Computed values

| Compound | Case | Method | Remark | Result |
|---|---|---|---|---|
| Ir(CH₂CHCH₂)₃(ad) → Ir(CH₂CHCH₂)₂(CH₂CHCH)(ad) + H(ad) on Al/Ir-terminated IrAl(110) precovered with CH₂CHCH₂ at 2.8 × 10¹⁴ cm⁻² | 1.79 nm² cell | rev-vdW-DF2 | - | length of the breaking C-H bond in the transition state 1.53 Å; imaginary frequency of the transition state (magnitude, rigid slab) 729 cm-1; net Bader charge of the adsorbate at the transition state -0.17 e; ZPE correction to E_a,fwd -0.15 eV |
| surface reaction CH₄(ads) → CH₃(ads) + H(ads) on C49-TiSi₂(021) with Si termination (lattice parameters a < c < b) | - | rev-vdW-DF2 | the barrier may be too low, as DFT didn't follow the whole path | length of the breaking C-H bond in the transition state 1.70 Å; imaginary frequency of the transition state (magnitude, rigid slab) 300 cm-1; net Bader charge of the adsorbate at the transition state -0.77 e; ZPE correction to E_a,fwd -0.11 eV |
| the reaction Ta(CH3CH(CH2)CH3)I4* → Ta(CH3C(CH2)CH3)I4* + H* on Al-terminated Al3Ta(110) | - | rev-vdW-DF2 | - | length of the breaking C-H bond in the transition state 1.89 Å; imaginary frequency of the transition state (magnitude, rigid slab) 362 cm-1; net Bader charge of the adsorbate at the transition state -2.36 e; ZPE correction to E_a,fwd -0.25 eV |
| surface reaction cyclo[C(CHCH₂)CCCHCH](ads) → cyclo[C(CHCH)CCCHCH](ads) + H(ads) on Ru(101̄5) | - | rev-vdW-DF2 | - | length of the breaking C-H bond in the transition state 1.61 Å; imaginary frequency of the transition state (magnitude, rigid slab) 921 cm-1; net Bader charge of the adsorbate at the transition state -1.21 e; ZPE correction to E_a,fwd -0.16 eV |
| CH₃(ads) → CH₂(ads) + H(ads) on Si-terminated PtSi(011) (axes b < a < c) | - | rev-vdW-DF2 | - | length of the breaking C-H bond in the transition state 1.79 Å; imaginary frequency of the transition state (magnitude, rigid slab) 680 cm-1; net Bader charge of the adsorbate at the transition state -0.66 e; ZPE correction to E_a,fwd -0.12 eV |
| the reaction CH3CHC* → CH2CHC* + H* on Rh(211) | - | rev-vdW-DF2 | - | length of the breaking C-H bond in the transition state 1.43 Å; imaginary frequency of the transition state (magnitude, rigid slab) 730 cm-1; net Bader charge of the adsorbate at the transition state -0.34 e; ZPE correction to E_a,fwd -0.12 eV |
| elementary step cyclo[C(CHCH)CCCHCHCH]* + O* -> cyclo[C(CHC)CCCHCHCH]* + OH* on the Mo(321) surface | - | rev-vdW-DF2 | - | length of the breaking C-H bond in the transition state 1.52 Å; H–O distance in the transition state, forming bond 1.25 Å; imaginary frequency of the transition state (magnitude, rigid slab) 1458 cm-1; net Bader charge of the adsorbate at the transition state -3.24 e; ZPE correction to E_a,fwd -0.11 eV |
| the reaction CHC* → C2* + H* on Al/Ni-terminated NiAl(110) | - | rev-vdW-DF2 | - | length of the breaking C-H bond in the transition state 1.44 Å; imaginary frequency of the transition state (magnitude, rigid slab) 863 cm-1; net Bader charge of the adsorbate at the transition state -1.68 e; ZPE correction to E_a,fwd -0.14 eV |
| reaction Ni(dmap)2* → Ni(CH3N(CH2)CH2CH(CH3)O)(dmap)* + H* on Ni(111) | dmap: 1-dimethylamino-2-propoxide | rev-vdW-DF2 | - | length of the breaking C-H bond in the transition state 1.53 Å; imaginary frequency of the transition state (magnitude, rigid slab) 829 cm-1; net Bader charge of the adsorbate at the transition state -0.35 e; ZPE correction to E_a,fwd -0.19 eV |
| the reaction cyclo[C(CCH)CCHCHCH]* → cyclo[C(CC)CCHCHCH]* + H* on Al/Co-terminated CoAl(110) | - | rev-vdW-DF2 | - | length of the breaking C-H bond in the transition state 1.56 Å; imaginary frequency of the transition state (magnitude, rigid slab) 842 cm-1; net Bader charge of the adsorbate at the transition state -1.83 e; ZPE correction to E_a,fwd -0.15 eV |
| the reaction CH3CH2CH3* → CH3CH2CH2* + H* on Si-terminated tetragonal MoSi2(112) | - | rev-vdW-DF2 | - | length of the breaking C-H bond in the transition state 1.46 Å; imaginary frequency of the transition state (magnitude, rigid slab) 1361 cm-1; net Bader charge of the adsorbate at the transition state -0.39 e; ZPE correction to E_a,fwd -0.15 eV |
| CH₃NHCH₂* ⟶ CH₃NHCH* + H* at the Ni-terminated (100) facet of δ-phase Ni₂Si (lattice constants b < a < c) | - | rev-vdW-DF2 | - | length of the breaking C-H bond in the transition state 1.74 Å; imaginary frequency of the transition state (magnitude, rigid slab) 588 cm-1; net Bader charge of the adsorbate at the transition state -0.10 e; ZPE correction to E_a,fwd -0.15 eV |
| H-transfer step from adsorbed CH₃NC(CH₃)N to the Cu(111) surface, CH₃NC(CH₃)N* → CH₃C(N)NCH₂* + H* | - | rev-vdW-DF2 | - | length of the breaking C-H bond in the transition state 1.77 Å; imaginary frequency of the transition state (magnitude, rigid slab) 852 cm-1; net Bader charge of the adsorbate at the transition state -0.91 e; ZPE correction to E_a,fwd -0.20 eV |
| the reaction (EtCp)* → cyclo[C(CHCH3)CHCHCHCH]* + H* on Al-terminated RuAl(100) | - | rev-vdW-DF2 | - | length of the breaking C-H bond in the transition state 1.58 Å; imaginary frequency of the transition state (magnitude, rigid slab) 1178 cm-1; net Bader charge of the adsorbate at the transition state -1.41 e; ZPE correction to E_a,fwd -0.20 eV |
| dissociation of adsorbed CH₃CNCH₃ into adsorbed CH₃NCCH₂ and adsorbed H on the Ru/Si-terminated (110) surface of CsCl-type RuSi | - | rev-vdW-DF2 | - | length of the breaking C-H bond in the transition state 1.65 Å; imaginary frequency of the transition state (magnitude, rigid slab) 713 cm-1; net Bader charge of the adsorbate at the transition state -1.30 e; ZPE correction to E_a,fwd -0.12 eV |
| CHCC(ads) → CCC(ads) + H(ads) on Al-terminated θ-phase CuAl₂(001) | - | rev-vdW-DF2 | - | length of the breaking C-H bond in the transition state 1.67 Å; imaginary frequency of the transition state (magnitude, rigid slab) 772 cm-1; ZPE correction to E_a,fwd -0.20 eV |
| H-transfer step from adsorbed CH₃CH₂CHC to the Ir(111) surface, CH₃CH₂CHC* → CH₃CHCHC* + H* | - | rev-vdW-DF2 | - | length of the breaking C-H bond in the transition state 1.50 Å; imaginary frequency of the transition state (magnitude, rigid slab) 748 cm-1; net Bader charge of the adsorbate at the transition state -0.25 e; ZPE correction to E_a,fwd -0.14 eV |
| H elimination from adsorbed cyclo[CH₂CH₂CH₂CH₂CH₂] to adsorbed cyclo[CH₂CH₂CH₂CH₂CH] plus adsorbed H on the Si-terminated CoSi₂(111) surface | - | rev-vdW-DF2 | - | length of the breaking C-H bond in the transition state 1.50 Å; imaginary frequency of the transition state (magnitude, rigid slab) 1154 cm-1; net Bader charge of the adsorbate at the transition state -0.29 e; ZPE correction to E_a,fwd -0.16 eV |
| H-transfer step from adsorbed CH₃NH to the Co(0001) surface, CH₃NH* → CH₂NH* + H* | - | rev-vdW-DF2 | - | length of the breaking C-H bond in the transition state 1.47 Å; imaginary frequency of the transition state (magnitude, rigid slab) 903 cm-1; net Bader charge of the adsorbate at the transition state -0.43 e; ZPE correction to E_a,fwd -0.16 eV |
| the reaction cyclo[C(CH2)CHCHCHCH]* + O* → cyclo[C(CH2)CCHCHCH]* + OH* on Pt(111) | - | rev-vdW-DF2 | - | length of the breaking C-H bond in the transition state 1.50 Å; H–O distance in the transition state, forming bond 1.16 Å; imaginary frequency of the transition state (magnitude, rigid slab) 1005 cm-1; net Bader charge of the adsorbate at the transition state -0.49 e; ZPE correction to E_a,fwd -0.15 eV |
| the reaction CH3C(CH3)N* + O* → CH3C(CH2)N* + OH* on W(110) | - | rev-vdW-DF2 | - | length of the breaking C-H bond in the transition state 1.50 Å; H–O distance in the transition state, forming bond 1.17 Å; imaginary frequency of the transition state (magnitude, rigid slab) 1046 cm-1; net Bader charge of the adsorbate at the transition state -2.06 e; ZPE correction to E_a,fwd -0.12 eV |
| H loss from CH₂CH* to give C₂H₂* and H* on the N-terminated (101̄1) facet of epsilon-TaN | - | rev-vdW-DF2 | the barrier may be too low, as DFT didn't follow the whole path | length of the breaking C-H bond in the transition state 1.74 Å; imaginary frequency of the transition state (magnitude, rigid slab) 567 cm-1; net Bader charge of the adsorbate at the transition state -1.29 e; ZPE correction to E_a,fwd -0.09 eV |